Calculated properties

We ran r2SCAN meta-GGA on Ba on Hf's site next to Sn on Hf's site in monoclinic HfO2 (space group P21/c) (charge -2) and found that its atoms-in-molecules (AIM) charge of one oxygen atom 1.1 Å from the defect's center is -1.30 e, its atoms-in-molecules (AIM) charge of one oxygen atom 2.1 Å from the defect's center is -1.32 e, its atoms-in-molecules (AIM) charge of one oxygen atom 2.2 Å from the defect's center is -1.31 e, its atoms-in-molecules (AIM) charge of one oxygen atom 2.8 Å from the defect's center is -1.33 e, its Hf Bader charge (mean of 2 atoms, 3.0 Å from defect centre) is 2.62 e and its atoms-in-molecules (AIM) charge of one oxygen atom 3.1 Å from the defect's center is -1.36 e.

When the H-Nb pair (H_{i}–Nb_{Zr}) in monoclinic ZrO2 (space group P2_1/c) (in the q = 0 charge state) is calculated with r2SCAN meta-GGA, the net Bader charge of one oxygen atom located 1.9 Å from the center of the defect, for the lower-valued of 2 kinds of site there is -1.31 e, the net Bader charge of one oxygen atom located 1.9 Å from the center of the defect, for the higher-valued of 2 kinds of site there is -1.24 e, the atoms-in-molecules (AIM) charge of one oxygen atom 2.0 Å from the defect's center is -1.24 e, the atoms-in-molecules (AIM) charge of one oxygen atom 2.1 Å from the defect's center is -1.33 e, the atoms-in-molecules (AIM) charge of one zirconium atom 2.8 Å from the defect's center is 2.66 e and the atoms-in-molecules (AIM) charge of one oxygen atom 2.8 Å from the defect's center is -1.27 e.

We ran r2SCAN meta-GGA on Re replacing Al (Re_{Al}) in sapphire (Al2O3) (in the q = -2 charge state) and found that its O Bader charge (mean of 6 atoms, 2.2 Å from defect centre) is -1.61 e, its atoms-in-molecules (AIM) charge of one aluminum atom 2.5 Å from the defect's center is 2.50 e, its Al Bader charge (mean of 3 atoms, 2.7 Å from defect centre) is 2.51 e, its O Bader charge (mean of 3 atoms, 3.3 Å from defect centre) is -1.68 e, its Al Bader charge (mean of 2 atoms, 3.3 Å from defect centre) is 2.51 e and its atoms-in-molecules (AIM) charge of one aluminum atom 3.5 Å from the defect's center is 2.50 e.

We ran r²SCAN on r²SCAN+rVV10 geometries on a surface O atom (bonded to 3 La, and to Al of the adsorbate; 0.3 Å below the adsorbate-free surface's top heavy atom) beside the adsorbed product of the step O-AlCl2* + H2O → O-AlCl(OH)* + HCl (earlier: AlCl3 monomer binds at O-H and loses Cl as HCl) on hydroxylated hexagonal La2O3(0001) (10.0 OH/nm²) (surface coverage 0.83 nm⁻²) (remark: one of several forms of this termination; the surface is metastable, as it has a lower form; the product may have lower forms; a little less sure, as it converged slowly) and found that its Bader charge on core-ionised O, counting the hole's positive charge is -0.88 e.